First-principles data

crystal, symmetry, system, method, remark, electronic DOS in a window of about ±0.2 eV centered on the Fermi energy [states/eV per atom]
TiRh2Al3, -, "(110) thin film, thickness: approx. 8 Å, indexing: ordered cell, substitution: Cu for outermost Al", DFT-HSE06, -, 0.507
(110) Ta2MoGa surface, P4/mmm, 4.7-Å-thick slab, DFT-HSE06, -, 0.632
(100) CaCu2Al2 surface, I4/mmm, 4.1-Å-thick slab, DFT-HSE06, doubtful, 0.460
(010) Ti6CoCu5 surface, Cmm2, 6.5-Å-thick slab, optPBE-vdW, -, 0.880
Zr6PtPd, I4/mmm, -, DFT (LDA), -, 0.801
(010) In2Sn5 surface, Immm, 11.2-Å-thick slab, DFT-PBEsol, doubtful, 0.462
(110) AgInSn2 surface, P4/mmm, 9.3-Å-thick slab, DFT-r2SCAN, -, 0.421
RuIr, I41/amd, "(110) surface, 5.4 Å film", DFT-PBEsol, -, 1.214
(110) Hf5RuRh4 surface, P4/mmm, 9.3-Å-thick slab, DFT-HSE06, -, 0.363
(11-20) Rh3Cu surface, R-3m, 5.3-Å-thick slab, BEEF-vdW, -, 1.920
(001) SrCa2Ir surface, Cmcm, 4.6-Å-thick slab, mBEEF, -, 0.551
(110) HfZr2Zn3 surface, P4/mmm, 9.3-Å-thick slab, DFT-PBEsol, -, 0.950